DFT results

crystal  space group  case  method  remark  result
vertical Bi2Te2S/WSe2 heterostructure of monolayers  -  -  r²SCAN+rVV10 with HSE06 band edges  -  ΔE_c (top layer relative to the bottom layer) -1.468 eV
CuAuZn4  C2/m  recoil-free γ-ray resonance absorption by gold-197  r2SCAN  -  Au quadrupole splitting -0.35 mm/s; main component V_zz of the EFG tensor at Au -3.05 ×10²¹ V/m²; EFG asymmetry parameter η at the Au site 0.67
K2NaNiF6  I4/mmm  -  r²SCAN+U  -  m* of holes parallel to the (001) plane 13 m_e; hole effective mass along the c axis 4.9 m_e
Cr(O2)F2  C2/m  -  r²SCAN+rVV10 shifted to the HSE06 gap  -  refractive index extrapolated to infinite wavelength 1.85; electronic contribution to the dielectric constant 3.52; n(589 nm) 1.95; long-wavelength refractive-index anisotropy 0.693; double refraction for 589 nm light 0.910; direct absorption onset at α = 1 μm⁻¹ 3.20 eV
PbSe(100)/SiC2N4(100) heterojunction  -  -  r²SCAN+rVV10 with HSE06 band edges  -  ΔE_v (film relative to the substrate) 3.28 eV; ΔE_c (film relative to the substrate) -2.13 eV
Mg6CdZnO8  P4/mmm  -  r²SCAN + SOC  -  intrinsic thermopower at 900 K -331 uV/K
copper germanium sulfide  Imm2  -  r2SCAN  -  square root of the a-axis mean-square displacement of Cu at 298 K 0.117 Å; r.m.s. amplitude of vibration of copper parallel to the b axis at 298 K 0.117 Å; rms displacement of Cu along c at 298 K 0.120 Å; square root of the a-axis mean-square displacement of Ge at 298 K 0.086 Å; r.m.s. amplitude of vibration of germanium parallel to the b axis at 298 K 0.083 Å; rms displacement of Ge along c at 298 K 0.088 Å
MnAu2Zn2  C2/m  -  r²SCAN + SOC  -  m_orb(Mn) for M ∥ b 0.009 Bohr magnetons; Mn orbital moment for magnetization along [1 0 0.45] 0.002 Bohr magnetons; Au orbital moment for magnetization along [1 0 0.45] 0.023 Bohr magnetons
MgSnN2  Pna21  Sb on Sn's site, in equilibrium with the phases into which the crystal would decompose  r²SCAN with HSE06 band edges  -  formation energy with the Fermi level at midgap -0.02 eV
Bi6GeTe10  R-3m  -  HSE06 + SOC  -  thermoelectric power of the undoped crystal parallel to the c axis at 300 K 208 uV/K; thermoelectric power of the undoped crystal parallel to the c axis at 600 K 278 uV/K
wolframite-type indium tantalate  -  Cr_Ta, optimal growth conditions for forming the defect  r²SCAN with HSE06 band edges  further charges may be stable  formation energy E_f of the defect with charge +1 for a Fermi level at the top of the valence band -0.49 eV; formation energy E_f of the defect with charge 0 for a Fermi level at the top of the valence band 1.45 eV
CaAu4Ge  Pmma  -  r2SCAN  -  EFG asymmetry parameter η at the Ge site 0.01
FeCoB  Fmmm  -  r²SCAN + SOC  -  orbital contribution to the Fe magnetic moment with spins oriented along the a axis 0.037 Bohr magnetons; orbital contribution to the B magnetic moment with spins oriented along the a axis -0.002 Bohr magnetons; m_orb(Fe) for M ∥ c 0.045 Bohr magnetons; m_orb(B) for M ∥ c -0.001 Bohr magnetons
In2TeSe  P-6m2  holes  r²SCAN + SOC  The undoped crystal's own electrons and holes change the coefficient by 10 μV/K or more up to 10¹⁸ per cm³ at 600 K and up to 10¹⁹ at 900 K, and the second set's often at heavier doping and lower temperature too. Those values, of which some even have their sign reversed, hang on the gap, and on giving electrons and holes the same relaxation time. r2SCAN usually makes a gap too narrow. HSE06 gives these bands a gap of 0.59 eV  Seebeck coefficient (1e+21 cm⁻³ doping, 300 K) 11 uV/K
IrO2F  Cc  -  r2SCAN  -  root-mean-square displacement of Ir along one axis at 298 K 0.053 Å; root-mean-square displacement of O along one axis at 298 K 0.080 Å; root-mean-square displacement of F along one axis at 298 K 0.083 Å
NiCu  P6_3/mmc  -  r²SCAN + SOC  -  magnetic anisotropy constant K -0.024 MJ/m³; MAE -0.0032 meV per magnetic atom